Calculated properties

formula  space group  system  theory  remark  result
(100) surface of Si0.5Ge0.5 in the 2×1 reconstruction with one H at each end of every dimer  -  etch step (*Ge)(*Si)Si(OH)2 + H2O(g) + H2O(g) → (*Si)Si(OH)3 + *GeH + H2O(g) (H2O breaking the Si-Ge back bond, with a second H2O as the proton's relay; once the site has reacted with 1 H2O), at the Si that starts bonded to O at 1.64, O at 1.65, Si at 2.36 and Ge at 2.40 Å, whose 2.40 Å bond breaks, 1.22 nm² cell  r²SCAN+rVV10  not checked against measurements; one random arrangement of the alloy  total adsorption energy of the two co-adsorbed reactants (negative for exothermic adsorption) -1.10 eV; reaction energy ΔEr (free reactants → free products) -0.70 eV; ΔE_rxn from isolated reactants to adsorbed products (before desorption) -1.04 eV; E_des of the gaseous product 0.35 eV
amorphous In-Ga-Zn oxide (In:Ga:Zn = 2:1:3)  -  Ga atom (bonded to 4 O; 3.69 Å from the defect) at an O vacancy (charge +2; the missing O was bonded to 2 In and 2 Zn; nearest metals Zn at 2.1 Å, In at 2.3 Å, In at 2.3 Å, Zn at 2.4 Å and Zn at 3.5 Å)  LAK on r²SCAN geometries  such values missed their lab check; a learned potential made the glass; the sign means little, as η is near 1  NQCC C_Q for Ga-71 11.4 MHz
ordered Hf0.5Zr0.5O2  Pc, no. 7  Co_Hf, polar orthorhombic phase, Hf and Zr in alternate (001) planes, charge 0, spin 5/2, about C1 symmetry, nucleus: O with 1 Co at 1.96 Å and 2 Zr at 2.05 to 2.17 Å, 1.96 Å from the atom with the most spin  HSE06  a lower, rearranged state exists  ¹⁷O principal hyperfine coupling constant (smallest in magnitude) -7.99 MHz; principal component of A(¹⁷O) with the second-largest magnitude -11.0 MHz; largest-magnitude principal value of the ¹⁷O hyperfine tensor -22.1 MHz; core spin-polarisation contribution to A_iso(¹⁷O) 5.31 MHz
bare β-Ga2O3(010)  -  ordered monolayer of the phosphonic acid C6H7O3P (R-PO(OH)2 → RPO3H* + H*, R = phenyl, H* on a surface anion), 2.91 molecules per nm², 2 per cell  rev-vdW-DF2  this kind of calculation missed its lab check; such changes were mostly too negative; protons moved, so the layer isn't quite the equation's product; includes a rearrangement of the surface  Φ_coated − Φ_uncoated (step in E_vac at zero band bending) -1.13 eV